DFT results

## (-111) crystal plane of beta-phase ZrF4, as a surface, ligand transfer F* + BCl3 → Cl* + BFCl2, which hands Cl to a top Zr atom (originally bonded to 6 F), 1.80 nm² supercell
r2SCAN+rVV10 results
bond length of the newly formed Cl–Zr bond in the product state: 2.33 angstrom

## bare monoclinic ZrO2(-111), reaction HfCl3* → HfCl2* + Cl* (further dissociation; following HfCl4 → HfCl3* + Cl*; the grafted Hf is bonded to two O of the surface), 1.33 nm² supercell
r2SCAN+rVV10 results
d(Cl-Zr) of the new bond, product: 2.82 angstrom